Calculated properties

## amorphous indium gallium oxide with an atomic In:Ga ratio of 2:1, O atom (bonded to 3 In; 2.22 Å from the defect) at interstitial H (charge +1; as a hydroxyl; nearest metals In at 2.5 Å, In at 2.6 Å, In at 2.8 Å, Ga at 2.9 Å and In at 3.0 Å)
HSE06 on r²SCAN geometries results
remark: such values missed their lab check; a learned potential made the glass; includes a lasting rearrangement of the glass
electric quadrupole coupling constant C_Q of the O-17 nucleus: 4.75 MHz

## bare amorphous InGaZnO4, band of the antisymmetric C-H stretch of CH3 bonded to Al (2 modes per cell) at the reacting site after the step AlMe2* → AlMe* + Me* (earlier: AlMe3 monomer dissociates at its bond to Me), 1.2 nm² cell
r²SCAN+rVV10 results
remark: such values missed their lab check in r2SCAN+rVV10; one small patch, and a learned potential made the glass; the product may have lower forms
harmonic vibrational frequency of the band's lowest mode: 3073 cm⁻¹
maximum harmonic wavenumber among the band's modes: 3094 cm⁻¹

## gaseous Cr(CO)4(CNMe), name: tetracarbonyl(methyl isocyanide)chromium
G0W0@ωB97X-D3(BJ)//ωB97X-D3(BJ) results
remark: not checked against measurements
negative of the energy of occupied level 19 relative to vacuum, counted from the highest, degenerate levels grouped: 30.3 eV
negative of the energy of occupied level 20 relative to vacuum, counted from the highest, degenerate levels grouped: 33.5 eV
negative of the energy of occupied level 21 relative to vacuum, counted from the highest, degenerate levels grouped: 34.1 eV

## α-cristobalite SiO2(101) with 4.9 single silanols per nm², reaction O-Si(NCO)3* + H2O → O-Si(NCO)2(OH)* + HNCO (co-reactant's ligand exchange; following O-H* + Si(NCO)4 → O-Si(NCO)3* + HNCO; the grafted Si is bonded to one O of the surface), 1.63 nm² cell
HSE06-D3(BJ)//r²SCAN+rVV10 results
remark: not checked against measurements
energy of adsorption of the unreacted species (exothermic taken as negative): -0.74 eV
reaction energy after byproduct desorption, relative to the separated reactants: -0.23 eV
E_rxn at the preferred site among those considered (non-interacting reactants to non-interacting products): -0.34 eV
reaction energy ΔE from non-interacting reactants to adsorbed products, desorption not included: -0.72 eV
energy cost of releasing the product molecule from the surface into the gas phase: 0.50 eV

## clean Si(111)-(2×2) adatom reconstruction, reaction GeCl4(g) → GeCl3* + Cl* (dissociative adsorption; GeCl3 goes to the Si rest atom and Cl to the Si adatom) at an adatom and the nearest rest atom (bare Si and bare Si), 1.54 nm² supercell
r²SCAN+rVV10 results
remark: its k-points omit Γ, so the gap may be too wide
pre-reaction HOMO level of the slab relative to E_vac: -5.13 eV
E_LUMO − E_vac of the slab before reaction: -4.33 eV
vacuum-referenced highest occupied level of the reacted slab once any volatile product has desorbed: -5.54 eV
vacuum-referenced LUMO level of the slab after the step and desorption of any gaseous product: -4.83 eV

## H atom transfer from adsorbed CHCHNH to the Al-terminated Ni2Al3(10-11) surface, leaving CHCHN*
harmonic transition-state theory on r²SCAN+rVV10//rev-vdW-DF2 results
remark: the same calculation in rev-vdW-DF2 missed its lab check on barriers
log₁₀ of the forward rate constant kf (s⁻¹) at 200 °C: -3.3
log₁₀ of the forward rate constant kf (s⁻¹) at 300 °C: -0.4
log₁₀ of the forward rate constant kf (s⁻¹) at 400 °C: 1.7
log10(k_rev/s⁻¹) at 300 °C, per site at unit coverages: -1.6

## initially bare α-Al2O3(1-102), after replacing 12.3 O per nm² by S, reaction O(surface) + H2S(g) → S(surface) + H2O(g), 1.22 nm² surface cell
HSE06//r²SCAN+rVV10 results
remark: not checked against measurements; a rebuilt layer, which a real surface needn't reach
avg. reaction energy, zero to current coverage: 0.72 eV
mean reaction energy between 8.2 nm⁻² and this coverage: 0.89 eV

## the reaction SiCl2F* → SiCl2* + F* on Si/Ti-terminated Ti5Si3(0001)
rev-vdW-DF2 results
remark: the program warned about an electronic state; the barrier may be too low, as DFT didn't follow the whole path
breaking F-Si bond distance at the TS: 2.47 Å
ν_imag of the transition state (magnitude, slab frozen): 90 cm⁻¹
q_ads(TS), net Bader charge: -1.19 e
change in forward activation energy on including zero-point energy: -0.03 eV